1. Li₃Hg₂In₃SeS₇ in P1, triclinic: HSE06 average distance between S and its 4 nearest neighbours 2.490 Å
2. CuInTeS in Cc, monoclinic: HSE06 average distance between S and its 4 nearest neighbours 2.430 Å, average distance between Te and its 4 nearest neighbours 2.709 Å
3. Os4Sb4TeS3 in P1: HSE06 average distance between S and its 4 nearest neighbours 2.450 Å
4. Cd6Te4SSe in Cm: r²SCAN average distance between S and its 4 nearest neighbours 2.598 Å, average distance between Te and its 4 nearest neighbours 2.827 Å
5. ordered CdTe₀.₂₅Se₀.₅S₀.₂₅ in Cm, monoclinic: HSE06 average distance between S and its 4 nearest neighbours 2.592 Å, average distance between Te and its 4 nearest neighbours 2.792 Å
6. ordered CdSe₀.₇₅S₀.₂₅ in Amm2, orthorhombic: PBEsol average distance between S and its 4 nearest neighbours 2.552 Å
7. ordered CdTe₀.₁₂₅Se₀.₅S₀.₃₇₅ in Cm, monoclinic: HSE06 average distance between S and its 4 nearest neighbours 2.576 Å, average distance between Te and its 4 nearest neighbours 2.776 Å
8. Ag₅Te₂S in C2/c, monoclinic: r²SCAN average distance between S and its 4 nearest neighbours 2.460 Å
9. AgInTeS in I2₁2₁2₁, orthorhombic: r²SCAN average distance between S and its 4 nearest neighbours 2.551 Å
10. Au₃Al₃Se₅S in Cm, monoclinic: HSE06 average distance between S and its 4 nearest neighbours 2.416 Å, average distance between Se and its 4 nearest neighbours 2.510 Å
11. BeZn3Te2S2 in Cmm2: PBEsol average distance between S and its 4 nearest neighbours 2.325 Å
12. AgInS₂O₈ in C2/m, monoclinic: r²SCAN average distance between S and its 4 nearest neighbours 1.477 Å
13. Sc5SiS5 in C2/m: r²SCAN average distance between S and its 4 nearest neighbours 2.617 Å
14. Bi₄SO₃Te₂ in C222, orthorhombic: r²SCAN average distance between S and its 4 nearest neighbours 2.592 Å
15. HfZrS3 in C2/m: r²SCAN average distance between S and its 4 nearest neighbours 2.572 Å
16. AgGaSeS in Pc: HSE06 average distance between S and its 4 nearest neighbours 2.436 Å, average distance between Se and its 4 nearest neighbours 2.543 Å